Calculated properties

| crystal | symmetry | case | method | remark | γ_surf [J/m^2] |
|---|---|---|---|---|---|
| MgBeSi2P4 | I-4 | (103) surface | DFT (r2SCAN) | may be polar | 1.1 |
| Ba₄Nb₄O₁₁ | P4/mmm | (112) surface | DFT (r2SCAN) | - | 1.4 |
| FeCo3 | Pm-3m | (100) surface | DFT (r2SCAN) | - | 2.5 |
| Fe8Ir | I4/mmm | (100) surface | DFT (r2SCAN) | - | 2.5 |
| sodalite-type Al₆Ca₄O₁₂Te | - | (211) surface | DFT (r2SCAN) | - | 1.4 |
| ordered Ga₀.₇₅Al₀.₂₅N | Pmn2₁ | (120) surface | DFT (r2SCAN) | - | 2.0 |
| BiCo₂O₆ | P-31m | (0001) surface | DFT (r2SCAN) | - | 0.7 |
| Ti4Co4Ge7 | I4/mmm | (321) surface, no spin | DFT (r2SCAN) | - | 1.8 |
| AuMn₃N | Pm-3m | (210) surface | DFT (r2SCAN) | - | 1.7 |
| L21 Pd₂SnTm | - | (110) surface | r2SCAN+rVV10 | - | 1.4 |
| cobalt(II) chromate | Cmcm | (111) surface | DFT (r2SCAN) | - | 0.6 |
| PbTi3O7 | P21/m | (010) surface | r2SCAN+rVV10 | - | 1.0 |